Calculated properties

| Formula | Space group | System | Functional | Remark | Result |
|---|---|---|---|---|---|
| ScTiPt4Al2 | P4/mmm | - | r2SCAN meta-GGA | - | calculated density 12.31 g/cm3; ⟨dNN⟩ 2.698 angstrom; lattice constant a 4.361 angstrom; unit-cell parameter c 6.576 angstrom; average of the 14 shortest interatomic distances from the Pt site 2.912 angstrom |
| YGaSi2 | No. 123 | - | r2SCAN+rVV10 | doubtful | average vF 8.012 10⁵ m/s |
| TaAgPtNi | I-4m2 | - | PET-OMat-S (machine-learned potential) | - | VRH shear modulus G 50.22 GPa; aggregate Young's modulus Y (VRH) 139.2 GPa; elastic tensor component C11 233.2 GPa; elastic tensor component C12 210.0 GPa; elastic tensor component C13 161.7 GPa; elastic tensor component C33 294.2 GPa |
| CaCu2SiSe2Te2 | No. 5 | - | HSE06 hybrid DFT | - | V/N 26.1 Å³ per atom |
| Cs2NaLuF6 | Fm-3m | - | SevenNet-0+D3(BJ) (machine-learned potential) | - | ΔHf -3.42 eV per atom |
| Cs2SrPb2Se4 | No. 12 | -0.5% (001) biaxial strain | optPBE-vdW | - | strain energy per atom 0.263 meV atom⁻¹; avg. in-plane stress (+ = tension) -0.199 GPa |
| VNbMoP3 | No. 146 | - | HSE06 hybrid DFT | without LO-TO splitting | maximum zone-center phonon frequency (no LO-TO splitting) 428 cm-1 |
| Ga2GeSe | I-42d | at 2 GPa | PBEsol+D3(BJ) | - | computed smallest valence-to-conduction band gap at the same k-point 0.675 eV |